First-principles data

Task: estimate the DFT-r2SCAN result for Ti₃TaC₄ (Pm3̄m, #221).
Answer: mean linear thermal expansion (1000 K) 7.5 ppm/K and mean linear thermal expansion (1300 K) 7.6 ppm/K

Task: estimate the DFT-r2SCAN result for β-Ti₃Au (Pm3̄n, #223).
Answer: mean linear thermal expansion (1000 K) 11.1 ppm/K and mean linear thermal expansion (1300 K) 11.3 ppm/K

Q: What does DFT-r2SCAN give for Sc₆Pd₇Al₁₆ (Fm3̄m, #225)?
A: The mean linear thermal expansion (1000 K) is 12.8 ppm/K and the mean linear thermal expansion (1300 K) is 12.9 ppm/K.

Task: estimate the DFT-r2SCAN result for YNiSi₃ (Cmmm, #65).
Answer: mean linear thermal expansion (100 K) 4.8 ppm/K, mean linear thermal expansion (200 K) 8.1 ppm/K, mean linear thermal expansion (300 K) 9.3 ppm/K, mean linear thermal expansion (400 K) 9.8 ppm/K, mean linear thermal expansion (500 K) 10.1 ppm/K and mean linear thermal expansion (700 K) 10.4 ppm/K

Task: estimate the DFT-r2SCAN result for YScO₃ (Ibca, #73).
Answer: mean linear thermal expansion (100 K) 2.5 ppm/K, mean linear thermal expansion (200 K) 6.0 ppm/K, mean linear thermal expansion (300 K) 7.6 ppm/K, mean linear thermal expansion (400 K) 8.4 ppm/K, mean linear thermal expansion (500 K) 8.8 ppm/K and mean linear thermal expansion (700 K) 9.2 ppm/K

Q: What does r2SCAN+U give for Sc₃VO₆ (R3̄, #148)?
A: The mean linear thermal expansion (100 K) is 2.0 ppm/K, the mean linear thermal expansion (200 K) is 5.3 ppm/K, the mean linear thermal expansion (300 K) is 7.0 ppm/K, the mean linear thermal expansion (400 K) is 7.8 ppm/K, the mean linear thermal expansion (500 K) is 8.3 ppm/K and the mean linear thermal expansion (700 K) is 8.7 ppm/K.

Q: What does DFT-r2SCAN give for Ni₃Sn₄ (C2/m, #12)?
A: The mean linear thermal expansion (100 K) is 9.9 ppm/K, the mean linear thermal expansion (200 K) is 12.9 ppm/K, the mean linear thermal expansion (300 K) is 13.7 ppm/K, the mean linear thermal expansion (400 K) is 14.0 ppm/K, the mean linear thermal expansion (500 K) is 14.2 ppm/K and the mean linear thermal expansion (700 K) is 14.4 ppm/K.
In experiments on Ni3Sn4 (C2/m), the linear thermal expansion coefficient is 14 10⁻⁶/K.

Q: What does DFT-r2SCAN give for Cr3AlB4 (Pmmm)?
A: The mean linear thermal expansion (1000 K) is 8.8 ppm/K and the mean linear thermal expansion (1300 K) is 8.8 ppm/K.